First-principles data

When Sn2W (#180) is calculated with DFT-LDA (remark: doubtful: it includes the strain energy of another functional's geometry), the energy of formation is 0.42 eV per atom.
When ZrSnN2 (#46) is calculated with GGA-PBE (remark: doubtful: it includes the strain energy of another functional's geometry), the energy of formation is -0.69 eV per atom.
When MoSeTe (#160) is calculated with PBE+D3(BJ), the energy of formation is -0.45 eV per atom.
We ran GGA-PBE on Ru2BiNaO6 (#146) and found that its energy of formation is -1.10 eV per atom.